Simulation summary

* HfCo2Cu (space group P4/mmm), constrained to the HfRh2Cu lattice: DFT (LDA) (remark: without LO-TO splitting) ω_max(Γ) 201 cm⁻¹
* BeZn2 (space group I4/mmm): DFT (PBEsol) mean density of states in a window of roughly ±0.2 eV centred on EF 0.245 states/eV per atom, elastic tensor component C11 141.6 GPa, elastic tensor component C12 98.86 GPa, elastic tensor component C13 70.18 GPa, elastic tensor component C33 144.5 GPa, elastic tensor component C44 -5.81 GPa
* AlInN2 (space group P-4m2), +1% uniaxial strain along [100]: DFT (r2SCAN) total energy per atom referenced to zero strain 0.931 meV atom⁻¹, uniaxial stress σ (positive in tension) 2.300 GPa
* ZrPt6Al (space group P4/mmm): DFT (PBEsol) mean density of states in a window of roughly ±0.2 eV centred on EF 0.500 states/eV per atom, G_VRH 100.2 GPa, Young's modulus E in the Hill approximation 265.1 GPa, elastic tensor component C11 345.2 GPa, elastic tensor component C12 199.7 GPa, elastic tensor component C13 202.0 GPa